DFT results

compound & symmetry & system & functional & remark & direction-averaged hole mass m$_{h}$ (harmonic mean) [mₑ] \\
\hline
C$_{14}$H$_{16}$Cl$_{2}$N$_{2}$O$_{6}$ & P$\bar{1}$ & pressure: 2 GPa & r2SCAN+D3(BJ)-ATM & doubtful & 4.147 \\